{"compound": "amorphous indium gallium zinc oxide with an atomic ratio of In:Ga:Zn = 5:1:6", "system": "In atom (with a share of the trapped electrons; neighbours O at 2.17, 2.18, 2.21 and 2.52 Å; nearest metal Zn at 2.73 Å; 3.26 Å from the defect) at interstitial H (charge -1; as a hydroxyl; nearest metals Zn at 2.3 Å, In at 2.6 Å, In at 2.8 Å, Zn at 2.9 Å and In at 2.9 Å)", "method": "LAK on r2SCAN geometries", "remark": "such values missed their lab check, which had only other elements; a learned potential made the glass; it may ionize in a larger cell; metals trap two of the electrons, and in HSE06 such forms are almost never as stable as charge +1", "¹¹⁵In C_Q [MHz]": -330, "η (EFG)": 0.18}
{"compound": "a-InGaZnO4", "system": "In atom (bonded to 5 O; to 6 O without the defect; 2.47 Å from the defect) at an O vacancy (charge +2; the missing O was bonded to 1 In, 1 Ga and 1 Zn; nearest metals Ga at 2.3 Å, In at 2.5 Å, Zn at 2.7 Å, Ga at 2.7 Å and Ga at 3.2 Å)", "method": "LAK on r2SCAN geometries", "remark": "such values missed their lab check, which had only other elements; a learned potential made the glass", "¹¹⁵In C_Q [MHz]": -157}
{"compound": "amorphous indium gallium zinc oxide with an atomic ratio of In:Ga:Zn = 1:1:4", "system": "In atom (bonded to 6 O; 3.61 Å from the defect) at interstitial H (charge -1; as a hydroxyl; nearest metals Ga at 2.5 Å, Zn at 2.6 Å, Zn at 2.6 Å, In at 2.6 Å and Zn at 2.7 Å)", "method": "r2SCAN", "remark": "such values missed their lab check, which had only other elements; a learned potential made the glass; it may ionize in a larger cell; metals trap two of the electrons, and in HSE06 such forms are almost never as stable as charge +1", "¹¹⁵In C_Q [MHz]": 247, "η (EFG)": 0.53}
{"compound": "amorphous indium gallium zinc oxide with an atomic ratio of In:Ga:Zn = 10:1:1", "system": "In atom (with a share of the trapped electrons; neighbours O at 2.15, 2.21, 2.24, 2.27 and 2.42 Å; nearest metal In at 3.20 Å; 1.81 Å from the defect) at an O vacancy (charge 0; the missing O was bonded to 3 In; nearest metals In at 1.8 Å, In at 1.8 Å, In at 3.0 Å, In at 3.2 Å and In at 3.5 Å)", "method": "HSE06 on r2SCAN geometries", "remark": "such values missed their lab check, which had only other elements; a learned potential made the glass", "¹¹⁵In C_Q [MHz]": -164, "η (EFG)": 0.11}
{"compound": "amorphous In-Ga-Zn oxide (In:Ga:Zn = 3:1:1)", "system": "In atom (bonded to 6 O at 2.13 to 2.61 Å), defect-free, quenched sample 4", "method": "LAK on r2SCAN geometries", "remark": "such values missed their lab check, which had only other elements; a learned potential made the glass", "¹¹⁵In C_Q [MHz]": 227}
{"compound": "amorphous indium gallium zinc oxide with an atomic ratio of In:Ga:Zn = 2:1:1", "system": "In atom (bonded to 6 O; 2.72 Å from the defect) at interstitial H (charge -1; as a hydroxyl; nearest metals Ga at 2.5 Å, Ga at 2.6 Å, In at 2.7 Å, In at 2.7 Å and In at 2.8 Å)", "method": "LAK on r2SCAN geometries", "remark": "such values missed their lab check, which had only other elements; a learned potential made the glass; metals trap two of the electrons, and in HSE06 such forms are almost never as stable as charge +1; includes a lasting rearrangement of the glass", "¹¹⁵In C_Q [MHz]": 153}
{"compound": "In-Zn-O in the amorphous phase (In:Zn at. ratio 1:3)", "system": "In atom (bonded to 5 O; 3.95 Å from the defect) at interstitial H (charge -1; as H on metal; nearest metals Zn at 1.7 Å, Zn at 1.8 Å, In at 2.7 Å, Zn at 2.7 Å and Zn at 2.9 Å)", "method": "HSE06 on r2SCAN geometries", "remark": "such values missed their lab check, which had only other elements; a learned potential made the glass; usually not the lowest form at this charge", "¹¹⁵In C_Q [MHz]": -186}
{"compound": "amorphous indium gallium zinc oxide with an atomic ratio of In:Ga:Zn = 1:3:6", "system": "In atom (bonded to 5 O; 2.89 Å from the defect) at interstitial H (charge +1; as a hydroxyl; nearest metals Ga at 2.4 Å, Zn at 2.4 Å, Ga at 2.6 Å, In at 2.9 Å and Ga at 3.1 Å)", "method": "r2SCAN", "remark": "such values missed their lab check, which had only other elements; a learned potential made the glass", "¹¹⁵In C_Q [MHz]": 173, "η (EFG)": 0.83}
{"compound": "amorphous In-Ga oxide (In:Ga = 3:1)", "system": "In atom (bonded to 5 O; to 6 O without the defect; 2.45 Å from the defect) at an O vacancy (charge 0; the missing O was bonded to 3 In and 1 Ga; nearest metals Ga at 1.6 Å, In at 1.9 Å, In at 2.4 Å, In at 2.5 Å and In at 3.7 Å)", "method": "r2SCAN", "remark": "such values missed their lab check, which had only other elements; a learned potential made the glass", "¹¹⁵In C_Q [MHz]": 297, "η (EFG)": 0.34}
{"compound": "amorphous In-Ga-Zn oxide (In:Ga:Zn = 2:1:2)", "system": "In atom (bonded to 6 O; 3.75 Å from the defect) at interstitial H (charge -1; as H on metal; nearest metals Zn at 1.6 Å, In at 2.0 Å, Zn at 2.8 Å, Zn at 3.5 Å and Zn at 3.6 Å)", "method": "LAK on r2SCAN geometries", "remark": "such values missed their lab check, which had only other elements; a learned potential made the glass; usually not the lowest form at this charge", "¹¹⁵In C_Q [MHz]": 298}
{"compound": "amorphous indium gallium zinc oxide with an atomic ratio of In:Ga:Zn = 3:2:1", "system": "In atom (bonded to 6 O at 2.11 to 2.34 Å), quenched structure 1, no defects", "method": "LAK on r2SCAN geometries", "remark": "such values missed their lab check, which had only other elements; a learned potential made the glass", "¹¹⁵In C_Q [MHz]": -74}
{"compound": "amorphous indium gallium zinc oxide with an atomic ratio of In:Ga:Zn = 4:1:1", "system": "In atom (with a share of the trapped electrons; neighbours O at 2.15, 2.15, 2.22 and 2.30 Å; nearest metal In at 2.98 Å; 1.91 Å from the defect) at an O vacancy (charge 0; the missing O was bonded to 4 In; nearest metals In at 1.7 Å, In at 1.9 Å, In at 2.4 Å, In at 2.7 Å and In at 3.5 Å)", "method": "HSE06 on r2SCAN geometries", "remark": "such values missed their lab check, which had only other elements; a learned potential made the glass", "¹¹⁵In C_Q [MHz]": 310, "η (EFG)": 0.51}
{"compound": "amorphous indium gallium zinc oxide with an atomic ratio of In:Ga:Zn = 4:2:3", "system": "In atom (bonded to 6 O at 2.08 to 2.32 Å), quenched structure 2, no defects", "method": "r2SCAN with semicore states", "remark": "such values missed their lab check, which had only other elements; a learned potential made the glass; the sign means little, as η is near 1", "¹¹⁵In C_Q [MHz]": -172}
{"compound": "amorphous In-Zn oxide (In:Zn = 2:1)", "system": "In atom (bonded to 6 O; 3.88 Å from the defect) at an O vacancy holding two H (charge +2; as one H on metal and a hydroxyl; the missing O was bonded to 2 In and 2 Zn; nearest metals In at 2.0 Å, Zn at 2.1 Å, In at 2.7 Å, Zn at 3.3 Å and Zn at 3.4 Å)", "method": "LAK on r2SCAN geometries", "remark": "such values missed their lab check, which had only other elements; a learned potential made the glass", "¹¹⁵In C_Q [MHz]": 282}
{"compound": "amorphous In-Ga-Zn oxide (In:Ga:Zn = 2:2:1)", "system": "In atom (bonded to 6 O; 4.00 Å from the defect) at interstitial H (charge -1; as a hydroxyl; nearest metals Zn at 2.4 Å, In at 2.7 Å, In at 2.8 Å, Ga at 2.9 Å and In at 3.1 Å)", "method": "LAK on r2SCAN geometries", "remark": "such values missed their lab check, which had only other elements; a learned potential made the glass; metals trap two of the electrons, and in HSE06 such forms are almost never as stable as charge +1", "¹¹⁵In C_Q [MHz]": -139}
{"compound": "amorphous In-Ga-Zn oxide (In:Ga:Zn = 3:1:2)", "system": "In atom (bonded to 5 O; 2.97 Å from the defect) at interstitial H (charge -1; as H on metal; nearest metals Zn at 1.7 Å, Zn at 1.7 Å, In at 3.0 Å, In at 3.2 Å and Ga at 3.3 Å)", "method": "r2SCAN", "remark": "such values missed their lab check, which had only other elements; a learned potential made the glass; the structure isn't a minimum in HSE06; usually not the lowest form at this charge; includes a lasting rearrangement of the glass", "¹¹⁵In C_Q [MHz]": 114, "η (EFG)": 0.79}
{"compound": "amorphous In-Ga oxide (In:Ga = 1:1)", "system": "In atom (bonded to 4 O; to 5 O without the defect; 2.15 Å from the defect) at an O vacancy holding one H (charge +1; as H on metal; the missing O was bonded to 2 In and 2 Ga; nearest metals In at 2.2 Å, Ga at 2.4 Å, Ga at 2.4 Å, In at 2.8 Å and Ga at 3.4 Å)", "method": "r2SCAN", "remark": "such values missed their lab check, which had only other elements; a learned potential made the glass", "¹¹⁵In C_Q [MHz]": -137, "η (EFG)": 0.17}
{"compound": "amorphous In-Ga-Zn oxide (In:Ga:Zn = 1:1:2)", "system": "In atom (bonded to 5 O; 2.77 Å from the defect) at interstitial H (charge +1; as a hydroxyl; nearest metals Zn at 2.6 Å, In at 2.6 Å, In at 2.8 Å, Zn at 2.8 Å and Ga at 3.0 Å)", "method": "r2SCAN", "remark": "such values missed their lab check, which had only other elements; a learned potential made the glass", "¹¹⁵In C_Q [MHz]": 138, "η (EFG)": 0.12}
{"compound": "amorphous In-Zn oxide (In:Zn = 1:1)", "system": "In atom (bonded to 6 O; 2.63 Å from the defect) at interstitial H (charge +1; as a hydroxyl; nearest metals In at 2.5 Å, In at 2.6 Å, In at 2.9 Å, In at 3.2 Å and Zn at 3.2 Å)", "method": "LAK on r2SCAN geometries", "remark": "such values missed their lab check, which had only other elements; a learned potential made the glass; includes a lasting rearrangement of the glass", "¹¹⁵In C_Q [MHz]": 99}
{"compound": "amorphous indium gallium zinc oxide with an atomic ratio of In:Ga:Zn = 1:3:2", "system": "In atom (bonded to 4 O and 1 H; to 5 O without the defect; 2.00 Å from the defect) at an O vacancy holding one H (charge +1; as H on metal; the missing O was bonded to 1 In and 2 Ga; nearest metals Ga at 1.8 Å, In at 2.1 Å, Ga at 2.8 Å, Ga at 3.2 Å and Ga at 3.2 Å)", "method": "r2SCAN", "remark": "such values missed their lab check, which had only other elements; a learned potential made the glass", "¹¹⁵In C_Q [MHz]": -140, "η (EFG)": 0.76}
{"compound": "amorphous indium gallium zinc oxide with an atomic ratio of In:Ga:Zn = 1:2:1", "system": "In atom (bonded to 5 O; 2.73 Å from the defect) at interstitial H (charge +1; as a hydroxyl; nearest metals Zn at 2.3 Å, Ga at 2.5 Å, In at 2.7 Å, Zn at 2.8 Å and Ga at 3.0 Å)", "method": "LAK on r2SCAN geometries", "remark": "such values missed their lab check, which had only other elements; a learned potential made the glass; includes a lasting rearrangement of the glass", "¹¹⁵In C_Q [MHz]": 178}
{"compound": "a-In2O3", "system": "In atom (bonded to 6 O; 3.94 Å from the defect) at an O vacancy (charge 0; the missing O was bonded to 4 In; nearest metals In at 1.8 Å, In at 2.0 Å, In at 2.6 Å, In at 3.0 Å and In at 3.7 Å)", "method": "LAK on r2SCAN geometries", "remark": "such values missed their lab check, which had only other elements; a learned potential made the glass; it may ionize in a larger cell", "¹¹⁵In C_Q [MHz]": -172}
{"compound": "In-Zn-O in the amorphous phase (In:Zn at. ratio 5:1)", "system": "In atom (bonded to 6 O at 2.13 to 2.39 Å), quenched structure 2, no defects", "method": "HSE06 on r2SCAN geometries", "remark": "such values missed their lab check, which had only other elements; a learned potential made the glass", "¹¹⁵In C_Q [MHz]": 238}